DFT results

With DFT-HSE06, we obtain for F_O in the TaC(001)/m-HfO2(001)/TaC(001) stack (2.1 Å from the outermost atomic plane of the electrode at interface 1, coordinated by 2 Hf and 1 Ta, 7.5×10¹³ cm⁻²) (remark: one site in one model; only metastable here; not checked against measurements) a formation energy at the electrode's Fermi level (against F2 molecules and O2 molecules) of 0.34 eV. Calculations on Si in place of Hf in a stack of (010) monoclinic HfO2 between (001) TiN electrodes (3.1 angstrom from the electrode's outer atomic plane at interface no. 1, inside monoclinic HfO2, bonding partners 7 O, 9.4×10¹³ per square centimetre) with LAK (remark: one site in one model; includes another atom's leaving its site; includes a wider rearrangement of the stack; not checked against measurements) yield a formation energy at the electrode's Fermi level (against Si and hcp Hf) of 1.88 eV. With LAK, we obtain for N on O's site in a stack of orthorhombic Hf0.5Zr0.5O2 between TiN(111) electrodes with 5.6 more O per nm² (6.3 Å from the electrode's outer plane at interface 1, in the orthorhombic Hf0.5Zr0.5O2, at a site bonded to 2 Hf + 1 Zr, 6.3×10¹³ per cm²) (remark: one site in one model; the defect moves or rebonds away from this site; not checked against measurements) a formation energy at the electrode's Fermi level (against N2 molecules and O2 molecules) of 2.35 eV. With LAK, we obtain for O on N's site in a stack of amorphous ZrO2 between TiN(001) electrodes with 5.2 more O per nm² (depth in electrode 4.3 Å (from interface 1), coordination 6 Ti, sheet density 8.6×10¹³ cm⁻²) (remark: one site in one model; not checked against measurements) a formation energy at the electrode's Fermi level (against O2 molecules and N2 molecules) of -1.57 eV. Calculations on interstitial O in a stack of amorphous SiO2 between TiN(001) electrodes with 1.7 more O per nm² (2.2 Å inside the electrode from interface 1, 8.6×10¹³ per cm²) with DFT-r2SCAN (remark: one site in one model; the defect moves or rebonds away from this site; not checked against measurements) yield a formation energy at the electrode's Fermi level (against O2 molecules) of -1.89 eV. Calculations on N on O's site in a stack of amorphous HfO2 between Ti3AlC(001) electrodes (8.8 Å from the electrode's outer plane at interface 1, in the amorphous HfO2, at a site bonded to 3 Hf, 7.2×10¹³ per cm²) with LAK (remark: one site in one model; includes a wider rearrangement of the stack; not checked against measurements) yield a formation energy at the electrode's Fermi level (against N2 molecules and O2 molecules) of 2.96 eV. With DFT-r2SCAN, we obtain for the Al_Hf defect in a Mo(110)/monoclinic HfO2(010)/Mo(110) capacitor (O excess of 5.6 nm⁻²) (3.3 angstrom from the electrode's outer atomic plane at interface no. 1, inside monoclinic HfO2, bonding partners 7 O, 9.4×10¹³ per square centimetre) (remark: one site in one model; includes another atom's leaving its site; not checked against measurements) a formation energy at the electrode's Fermi level (against fcc Al and hcp Hf) of 2.03 eV. With DFT-PBEsol, we obtain for H replacing O in the TaN(001) / a-HfO2 / TaN(001) stack (1.7 Å from the outermost atomic plane of the electrode at interface 1, coordinated by 3 Hf and 1 Ta, 8.0×10¹³ cm⁻²) (remark: one site in one model; not checked against measurements) a formation energy at the electrode's Fermi level (against H2 molecules and O2 molecules) of 5.13 eV.